formula & space group & system & method & remark & result \\
\hline
ordered In$_{0.5}$Al$_{0.5}$P & R3m & +3% biaxial strain in the (11-20) plane, other dimensions held & DFT-PBEsol & - & energy relative to the unstrained structure 21.89 meV per atom; mean in-plane stress (negative in compression) 4.808 GPa \\
TiMo$_5$AlAg & Pmm2 & - & rev-vdW-DF2 & - & density of states N(E) averaged over approximately E$_F$ ± 0.2 eV 0.942 states/eV per atom \\
Ti$_2$Sn & I4/mmm & - & DFT-r2SCAN & - & minimum optical phonon frequency ω$_{min}$ at the Γ point (imaginary modes negative) 191.8 cm^-1 \\
VRu$_2$Zn & P4/mmm & - & M06-SX & - & density of states N(E) averaged over approximately E$_F$ ± 0.2 eV 0.300 states/eV per atom; mean carrier speed at the Fermi energy 6.748 10⁵ m/s \\
CuBiW$_2$O$_8$ & P1 & -0.5% biaxial strain in the (001) plane & DFT-PBEsol & - & minimum optical phonon frequency ω$_{min}$ at the Γ point (imaginary modes negative) 18.09 cm^-1 \\
R-phase bismuth ferrite & - & -1% biaxial strain in the (10-10) plane & PET-OMat-S (machine-learned potential) & - & energy relative to the unstrained structure 1.323 meV per atom; mean in-plane stress (negative in compression) -1.647 GPa \\
ordered RbZnP$_{0.5}$As$_{0.5}$ & P$\bar{6}$m2 & - & M06-SX & - & calculated direct gap E$_g$,dir 1.016 eV \\
CuGeBiTe & R3m & - & v2-sregTM & - & calculated band gap E$_g$ 0.00 eV \\
SrPb$_5$Te$_6$ & C2/m & +3% biaxial strain in the (010) plane & DFT-r2SCAN & - & d$_{max}$ from Sr to its first coordination shell 3.422 angstrom; out-of-plane strain ε$_⊥$ for the (010) orientation -2.056 % \\
KHBr$_2$ & R$\bar{3}$m & - & DFT-PBEsol & - & elastic Debye temperature θ$_D$ 83.73 K \\
3R-niobium disulfide & - & - & HSE06+D3(BJ) & - & volume per atom 18.1 Å³ per atom \\
CsI$_2$ & C2/m & - & DFT-HSE06 & without LO-TO splitting & highest Γ-point phonon frequency 170 cm^-1 \\